Calculated properties

Compound; Symmetry; Theory; Remark; Result
Cl5Cs2GeI; I4mm; r2SCAN meta-GGA; -; directional harmonic mean hole mass ⟨1/m_h*⟩⁻¹ 1.165 mₑ
CaCs2S2; Ibam; DFT-LDA; -; directional harmonic mean hole mass ⟨1/m_h*⟩⁻¹ 0.991 mₑ
AuRhF4; Cmmm; HSE06+D3(BJ); doubtful; directional harmonic mean hole mass ⟨1/m_h*⟩⁻¹ 2.280 mₑ
As3Mg4Sb5; P1; DFT (PBEsol); -; "directional harmonic mean hole mass ⟨1/m_h*⟩⁻¹ 0.704 mₑ; isotropic shear modulus μ (Hill approximation) 12.68 GPa; Young's modulus (Voigt–Reuss–Hill average) 34.08 GPa; Γ-point frequency of the computational cell's topmost phonon branch 290.4 cm^-1; excess enthalpy over a mechanical mixture of Pna21 MgSb2 and Pna21 MgAs2 7.370 meV/atom; VRH Poisson's ratio 0.344"
ScInS2; R-3m; DFT (PBEsol); doubtful: the gap is so narrow that the bands may be inverted; directional harmonic mean hole mass ⟨1/m_h*⟩⁻¹ 0.249 mₑ
HfNa2Rb2Te4; C222; r2SCAN meta-GGA; -; directional harmonic mean hole mass ⟨1/m_h*⟩⁻¹ 0.944 mₑ
Ba2MgO6Se; Fm-3m; AM05; doubtful; directional harmonic mean hole mass ⟨1/m_h*⟩⁻¹ 1.333 mₑ
K2HOCl; P21/m; DFT (PBEsol); doubtful; directional harmonic mean hole mass ⟨1/m_h*⟩⁻¹ 3.028 mₑ
Y3Sc2InN6; P2/m; vdW-DF2; -; directional harmonic mean hole mass ⟨1/m_h*⟩⁻¹ 0.433 mₑ
F6GaPbTl; P3; r2SCAN meta-GGA; -; "directional harmonic mean hole mass ⟨1/m_h*⟩⁻¹ 1.847 mₑ; isotropic shear modulus μ (Hill approximation) 12.92 GPa; Young's modulus (Voigt–Reuss–Hill average) 31.85 GPa; elastic stiffness coefficient c11 57.80 GPa; elastic stiffness coefficient c12 29.07 GPa"
MgZnSn2P3Sb; P1; SG4; -; "directional harmonic mean hole mass ⟨1/m_h*⟩⁻¹ 0.140 mₑ; Γ-point frequency of the computational cell's topmost phonon branch 365.4 cm^-1; excess enthalpy over a mechanical mixture of C2 Zn2Sn2P3Sb and C2 Mg2Sn2P3Sb 7.348 meV/atom"
Si2Te3S; C2; r2SCAN meta-GGA; -; "directional harmonic mean hole mass ⟨1/m_h*⟩⁻¹ 0.788 mₑ; isotropic shear modulus μ (Hill approximation) 13.41 GPa; Young's modulus (Voigt–Reuss–Hill average) 32.68 GPa; Γ-point frequency of the computational cell's topmost phonon branch 470.4 cm^-1; excess enthalpy over a mechanical mixture of I-42d SiS2 and I-42d SiTe2 28.12 meV/atom; VRH Poisson's ratio 0.219"
Cs4Li4STe3; I4mm; r2SCAN+D3(BJ); -; directional harmonic mean hole mass ⟨1/m_h*⟩⁻¹ 0.904 mₑ
La2ScSbTe6; Cm; r2SCAN+D3(BJ); doubtful; directional harmonic mean hole mass ⟨1/m_h*⟩⁻¹ 1.026 mₑ
HgCd2STe2; C2; DFT (PBEsol); doubtful: the gap is so narrow that the bands may be inverted; directional harmonic mean hole mass ⟨1/m_h*⟩⁻¹ 0.414 mₑ
Cd2PbS2Te; P3m1; DFT-LDA; -; directional harmonic mean hole mass ⟨1/m_h*⟩⁻¹ 0.270 mₑ
Rb4AuI3; Cmmm; TASK; doubtful; directional harmonic mean hole mass ⟨1/m_h*⟩⁻¹ 7.320 mₑ
HgHfF6; R-3; SCAN+rVV10; doubtful: it relaxed to a cell whose proportions differ from the given one's by over 8%; directional harmonic mean hole mass ⟨1/m_h*⟩⁻¹ 1.933 mₑ
Cd6SSeTe4; P3m1; r2SCAN meta-GGA; -; directional harmonic mean hole mass ⟨1/m_h*⟩⁻¹ 0.266 mₑ
Ge2S2SeSn2Te; Pm; r2SCAN+rVV10; -; "directional harmonic mean hole mass ⟨1/m_h*⟩⁻¹ 0.997 mₑ; Γ-point frequency of the computational cell's topmost phonon branch 270.6 cm^-1; excess enthalpy over a mechanical mixture of Pmn21 SnGeSSe and Pmn21 SnGeSTe 4.477 meV/atom"
BrCl3CsCu2Rb; Cm; PBEsol+U; doubtful; directional harmonic mean hole mass ⟨1/m_h*⟩⁻¹ 3.116 mₑ
Cd2OTe3Zn2; C2; r2SCAN meta-GGA; -; directional harmonic mean hole mass ⟨1/m_h*⟩⁻¹ 0.172 mₑ
AlInTe3; Cmc21; r2SCAN+D3(BJ); doubtful; directional harmonic mean hole mass ⟨1/m_h*⟩⁻¹ 0.504 mₑ
BrPSr2; I41/amd; r2SCAN meta-GGA; -; "directional harmonic mean hole mass ⟨1/m_h*⟩⁻¹ 0.760 mₑ; Γ-point frequency of the computational cell's topmost phonon branch 260.6 cm^-1"